Calculated properties

Within DFT (PBEsol), Ca2Mn2P2N (C2/m) is found to have a lowest zone-centre optic mode frequency (negative when imaginary) of 168.1 cm-1.
Sr2CaGa2Ge2 (Immm) was studied in PET-OMat-S (machine-learned potential), where its lowest zone-centre optic mode frequency (negative when imaginary) equals 47.86 cm-1.
Within DFT (PBEsol), Ta2W2Mo (R-3m) is found to have a lowest zone-centre optic mode frequency (negative when imaginary) of 153.7 cm-1.
TaW4Mo5 (P4/mmm) was studied in EAM (force field), where its lowest zone-centre optic mode frequency (negative when imaginary) equals 59.46 cm-1.
Within optPBE-vdW, SiSb2Te4 (R-3m) is found to have a lowest zone-centre optic mode frequency (negative when imaginary) of -30.59 cm-1.
Al4AsSb3 (P3m1) was studied in DFT (PBEsol), where its lowest zone-centre optic mode frequency (negative when imaginary) equals 39.97 cm-1.
Within DFT (PBEsol), Ba2HfOS3 (Immm) is found to have a lowest zone-centre optic mode frequency (negative when imaginary) of -45.58 cm-1.
Within MACE-MPA-0 (machine-learned potential), Cr4InAlC2 (P-6m2) is found to have a lowest zone-centre optic mode frequency (negative when imaginary) of 68.52 cm-1.
Within DFT (PBEsol), BaMg2AgSi (I4mm) is found to have a lowest zone-centre optic mode frequency (negative when imaginary) of 92.74 cm-1.
Within MACE-MPA-0 (machine-learned potential), Co4CuSe8 (F-43m) is found to have a lowest zone-centre optic mode frequency (negative when imaginary) of 90.86 cm-1.
Co2NiCu (P3m1) was studied in SevenNet-0 (machine-learned potential), where its lowest zone-centre optic mode frequency (negative when imaginary) equals 62.60 cm-1.
Within SevenNet-l3i5 (machine-learned potential), BaGaTaO5 (C2/c) is found to have a lowest zone-centre optic mode frequency (negative when imaginary) of 48.26 cm-1.
Within EAM (force field), TiNi4Cu3 (I4/mmm) is found to have a lowest zone-centre optic mode frequency (negative when imaginary) of 136.8 cm-1.
MgNi2In4 (R-3m) was studied in DFT (PBEsol), where its lowest zone-centre optic mode frequency (negative when imaginary) equals 63.34 cm-1.
VWFe2 (P4/mmm) was studied in DFT (PBEsol), where its lowest zone-centre optic mode frequency (negative when imaginary) equals 129.6 cm-1.
Within DFT (PBEsol), WPt5Zn4 (P4/mmm) is found to have a lowest zone-centre optic mode frequency (negative when imaginary) of 36.80 cm-1.
BaRhPd2Ga4 (R-3m) was studied in DFT (PBEsol), where its lowest zone-centre optic mode frequency (negative when imaginary) equals 70.01 cm-1.
Within DFT (PBEsol), YHfPt4Ga2 (P-6m2) is found to have a lowest zone-centre optic mode frequency (negative when imaginary) of 61.85 cm-1.
Within DFT (PBEsol), Ca4Mg5Sc (P4/mmm) is found to have a lowest zone-centre optic mode frequency (negative when imaginary) of 62.35 cm-1.
Within Stillinger-Weber (force field), Cd2ZnSeTe2 (I-4m2) is found to have a lowest zone-centre optic mode frequency (negative when imaginary) of 64.08 cm-1.
Ti2Pd5 (C2/c) was studied in MEAM (force field), where its lowest zone-centre optic mode frequency (negative when imaginary) equals 92.52 cm-1.
VAlO3 (P2_1/m) was studied in DFT (PBEsol) (remark: not the ground state), where its lowest zone-centre optic mode frequency (negative when imaginary) equals 170.9 cm-1.
Within PET-MAD-S 1.6 (machine-learned potential), BaRuIrAs2 (I-4m2) is found to have a lowest zone-centre optic mode frequency (negative when imaginary) of 73.23 cm-1.
Fe5Si (Cmmm) was studied in DFT (r2SCAN) (remark: doubtful: it relaxed to a cell whose proportions differ from the given one's by over 8%), where its lowest zone-centre optic mode frequency (negative when imaginary) equals 117.9 cm-1.
RbK2H2F (I4/mmm) was studied in DFT (PBEsol), where its lowest zone-centre optic mode frequency (negative when imaginary) equals 62.03 cm-1, its average high-frequency dielectric constant equals 2.596, its long-wavelength index of refraction (isotropic average) equals 1.611 and its birefringence (ne − no) equals 0.003.
Within PET-OMAD-S (machine-learned potential), YIr3 (C2/m) is found to have a lowest zone-centre optic mode frequency (negative when imaginary) of -39.15 cm-1.
Within DFT (PBEsol), Ta2Co3Cu3 (Cm) is found to have a lowest zone-centre optic mode frequency (negative when imaginary) of 101.4 cm-1.
Within DFT (PBEsol), CaPdZnGa (R3m) is found to have a lowest zone-centre optic mode frequency (negative when imaginary) of 75.69 cm-1.
Within PET-OMat-S+D3(BJ) (machine-learned potential), CsTiTe2 (C2/c) is found to have a lowest zone-centre optic mode frequency (negative when imaginary) of 31.52 cm-1.
Sc2Mn3Ge (P6_3/mmc) was studied in DFT (PBEsol), where its lowest zone-centre optic mode frequency (negative when imaginary) equals 124.8 cm-1.
Within DFT (PBEsol), Zr4IrPt (P4/mcc) is found to have a lowest zone-centre optic mode frequency (negative when imaginary) of 61.03 cm-1.
TiIrCoSi (F-43m) was studied in SevenNet-0 (machine-learned potential) (remark: not the ground state), where its lowest zone-centre optic mode frequency (negative when imaginary) equals 79.36 cm-1.